formula	symmetry	case	theory	remark	result
antifluorite beryllium carbide	-	nitrogen atom occupying a carbon lattice site	r2SCAN with HSE06 band edges	-	ε(0/+) − Ev 1.89 eV; Ec − ε(0/+) 0.02 eV
ordered Mg₀.₇₅Hg₀.₂₅O	Cmmm	missing mercury atom, at the chemical potentials of the host's decomposition phases	r2SCAN with HSE06 band edges	further charges may be stable	formation energy at the VBM for charge state +2 2.34 eV; formation energy at the VBM for charge state -1 1.73 eV; formation energy at the VBM for charge state -2 2.53 eV
AsO₅Sb	P2₁2₁2₁	silicon atom occupying an antimony lattice site, in the growth environment that most promotes this defect	r2SCAN with HSE06 band edges	-	formation energy at the VBM for charge state +1 1.70 eV; formation energy at the VBM for charge state 0 2.66 eV; formation energy at the VBM for charge state -1 4.45 eV
InGaZnO₄ (IGZO)	P2/m	complex of an aluminum atom occupying a zinc lattice site and fluorine at an interstitial site, modeled as an ordered alloy	PBE0	F_i can rearrange into a lower defect	association energy for Al(Zn)[+] + Fᵢ[-] ⇌ (Al(Zn)–Fᵢ)[0] (positive = bound) 0.75 eV
CuAu-type In₀.₅Ga₀.₅As	-	native gallium interstitial	r2SCAN+rVV10 with HSE06 band edges	further charges may be stable	ε(+/2+) − Ev 0.03 eV; Ec − ε(+/2+) 0.68 eV; ε(0/+) − Ev 0.70 eV; Ec − ε(0/+) 0.00 eV
Ag₂CdGeTe₄(112) surface	I4̄	terminated by Te over Ag₂CdGe, from the bulk band edges	HSE	-	valence band maximum below the vacuum level 6.1 eV
As₂SSe₂	C2/m	missing selenium atom, Wyckoff position 4i (0.48, 0, 0.72)	r2SCAN+rVV10 with HSE06 band edges	further charges may be stable	ε(2-/2+) − Ev 0.55 eV; Ec − ε(2-/2+) 0.56 eV
orpiment (arsenic(III) sulfide)	-	nitrogen atom occupying a sulfur lattice site, site multiplicity 4, Wyckoff letter e, coordinates 0.39 0.62 0.9	r2SCAN+rVV10 with HSE06 band edges	-	ε(-/0) − Ev 0.80 eV; Ec − ε(-/0) 1.92 eV
BaCoO₂(101̄0) surface	P3₁21	terminated by CoO over Ba, from the bulk band edges	r2SCAN+U	-	electron affinity (EA) 1.5 eV
ordered AgInTe₁.₅S₀.₅	C2	fluorine atom occupying a sulfur lattice site, in the growth environment that most promotes this defect	r2SCAN+rVV10 with HSE06 band edges	-	formation energy at the VBM for charge state +1 0.72 eV; formation energy at the VBM for charge state -1 2.34 eV
BGa₇N₈	Cm	thulium atom occupying a gallium lattice site, on the 4b lattice site at 0.34, 0.24, 0.17	HSE	further charges may be stable; 4f levels left out	ε(0/2+) − Ev 0.38 eV; Ec − ε(0/2+) 3.05 eV
CdMg₂O₃(010) surface	Cc	terminated by MgCdO over O	r²SCAN	-	occupied surface-state level above the bulk VBM 0.27 eV; isotropic part of the surface stress tensor (positive for tension) -0.7 N/m
ordered Hg₀.₅Cd₀.₅Te	Pmn2₁	tellurium-on-mercury antisite, in the growth environment that most promotes this defect	r2SCAN+rVV10 with HSE06 band edges	-	defect formation energy at mid-gap 1.19 eV
GeOSe	C2	-	r2SCAN+rVV10	-	theoretical electronic band gap of a single layer 2.82 eV
Cu4HfTe4	I-42m	(101) surface, ending in half a plane of Cu over Te, from the bulk band edges	HSE	-	valence band maximum below the vacuum level 5.1 eV
CuC4N2H4Cl2	C2/m	(20-1) surface, ending in 2 H over 2 C	r2SCAN+rVV10	-	displacement of surface hydrogen atoms away from the middle of the slab -0.29 Å